According to r2SCAN+U, TlUO3 in Pm-3m has a sizes of spin moments (with spin-orbit coupling, U) of 0.87 μB.